At the r2SCAN level, Zr8AlGa in P4/m shows a volume of 21.5 A^3/atom. At the PET-OMat-S (machine-learned potential) level, Ca₄LiPd₄Zn in C2/m, No. 12 shows a volume of 22.0 A^3/atom.